Calculated properties

## MgIn2VO6 (space group P1)
r2SCAN+U results
constant-volume specific heat capacity at 298 K: 0.476 kJ/(kg K)

## Cu2ZnTiS4 (space group I-42m)
r²SCAN results
constant-volume specific heat capacity at 298 K: 0.486 kJ/(kg K)

## tetragonal SiS2 (space group I-42d)
r²SCAN results
constant-volume specific heat capacity at 298 K: 0.658 kJ/(kg K)

## PdSiSeS2 (space group C2/m)
r2SCAN+rVV10 results
constant-volume specific heat capacity at 298 K: 0.389 kJ/(kg K)